First-principles data

Task: estimate the DFT (PBEsol) result for the band of the Si-O stretch of OH bonded to Si (the lower in wavenumber of 2 such; 2 modes per cell) at the reacting site after the step O-H* + SiMe3(OMe) → O-SiMe2(OMe)* + CH4 on amorphous SiO2 with 4.1 OH per nm² (1.5 nm² cell) (remark: one small patch, and a learned potential made the glass; the product may have lower forms).
Answer: mean bond distance of the stretching bonds 1.631 Å

Q: What does rev-vdW-DF2 give for the band of the C-C stretch of CH3 bonded to C (2 modes per cell) at the reacting site after the step ZnEt2 → ZnEt* + Et* on pristine Ru(0001) (1.0 nm² per periodic cell) (remark: the product may have lower forms)?
A: The mean bond distance of the stretching bonds is 1.535 Å.

Q: What does r²SCAN+rVV10 give for the band of the symmetric Hf-O stretch of OH bonded to two Hf (mixed with the antisymmetric Hf-O stretch of O bonded to four Hf; one mode per cell) at the reacting site after the step O-HfCl3* + H2O → O-HfCl2(OH)* + HCl (earlier: HfCl4 binds at O-H and loses Cl as HCl) on hydroxylated (-111)-oriented monoclinic HfO2 surface with 2.3 × 10¹⁴ terminal and 2.3 × 10¹⁴ bridging OH per cm² (1.3 nm² per periodic cell) (remark: the product may have lower forms)?
A: The mean bond distance of the stretching bonds is 2.097 Å and the longitudinal interatomic force constant (Cartesian IFC) of the bond is 9.1 eV/Å².

Q: What does r²SCAN+rVV10 give for the band of the O-H stretch of OH bonded to Al (the higher in wavenumber of 2 such; one mode per cell) at the reacting site before the step O-H* + HfCl4 → O-HfCl3* + HCl on amorphous Al2O3 with 7.2 OH per nm² (1.1 nm² cell) (remark: one small patch, and a learned potential made the glass; other bonds also changed, which the equation doesn't show)?
A: The mean bond distance of the stretching bonds is 0.956 Å and the longitudinal interatomic force constant (Cartesian IFC) of the bond is 52.2 eV/Å².